Computed values

With r²SCAN, we obtain for SrCa2V2O8 (R-3, rhombohedral) (temperature: 300 K) a 50% thermal conductivity accumulation frequency of 78 cm⁻¹ and a 90% thermal conductivity accumulation frequency of 388 cm⁻¹.

With r²SCAN, we obtain for spinel MgCr2S4 (temperature: 300 K) a 50% thermal conductivity accumulation frequency of 66 cm⁻¹ and a 90% thermal conductivity accumulation frequency of 164 cm⁻¹.